Simulation summary

Compound, System, Theory, Al-N Wiberg bond order (bond to the leaving group), Intrinsic atomic orbital partial charge on the central aluminum atom [e], IAO atomic charge on the departing N atom [e], Wiberg bond index (WBI) for the new Al-F bond
"Al(NH₂)₂(NH₃)-NHAl(NH₂)₂(NH₃) + F⁻ in water, first intermediate of Al-N bond cleavage (cluster model of AlN)", "3 further explicit waters, etchant at 1 mol/L, a path on which the metal first binds the new group; at this point: with the bond whole and a new group other than water on the metal", ωB97M-V/SMD//B3LYP-D4, 0.45, 1.36, -1.02, 0.40